Simulation summary

Formula  Symmetry  Case  Theory  Remark  Result  measured
CuTa2O6  P-1  (100) surface, 3.6 Å film  r²SCAN+rVV10  not the ground state  calculated energy gap 1.11 eV  bulk CuTa2O6 (phase not stated): band gap 2.4 eV
Ti2InGa  P4/mmm  (110) surface, 6.1 Å film  r²SCAN  -  average distance from each atom to its closest neighbor 2.803 Å; z_max − z_min of the slab's atomic positions 4.443 Å; minimum atomic pair distance r_min 2.708 Å  -
La2MoO6  I41/acd, No. 142  P-on-O substitution (4-fold site), 1-in-24 replacement  GGA-PBEsol  doubtful  energy of substitution 7.65 eV  -
Ra2AsI  R-3m  (11-20) surface, 4.9 Å film  GGA-PBEsol  -  calculated Eg^dir 1.032 eV  -
Zr15C10N2O3  Cm, No. 8  short dopant–dopant distance  MS-PBEl  doubtful: it includes the strain energy of another functional's geometry  defect–defect interaction energy (negative if attractive) 0.073 eV  -
(11-20)-oriented GaAl4AsSb4 surface  R3m, No. 160  film thickness 4.3 Å  HSE  doubtful: it includes the strain energy of another functional's geometry  surface energy 0.49 J/m2  -
GaAl6P3As4  P-1, No. 2  neutral As vacancy (next to 4 Al and 2 Ga), simulation box of 28 atoms  HSE  -  density of states N(E) averaged over approximately EF ± 0.4 eV 0.164 states/eV per atom  -
Cs2AgTlF6  Fm-3m  In substituting for Tl, 1 in 4  HSE  doubtful  calculated maximum gap around the Fermi energy 2.411 eV  -